Computed values

When AcAg2BS4 (I222) (-1.2% uniaxial strain along [100]) is calculated with r2SCAN, the E_strained − E_unstrained is 0.658 meV/atom and the uniaxial stress σ (positive in tension) is -0.880 GPa.